DFT results

At the r²SCAN level, a Zn atom (bonded to 4 O; 3.93 Å from the defect) (the lower in coupling of 2 such) at an O vacancy holding one H (charge +1; as H on metal; the missing O was bonded to 1 Ga and 3 Zn; nearest metals Zn at 1.7 Å, Zn at 2.1 Å, Zn at 2.2 Å, Ga at 3.0 Å and Zn at 3.4 Å) in amorphous GaZnO_x (Ga/Zn = 1/5) (remark: such values missed their lab check; a learned potential made the glass) shows a ⁶⁷Zn NMR quadrupolar coupling parameter C_Q of -15.9 MHz and an asymmetry parameter of the nuclear quadrupole interaction of 0.51.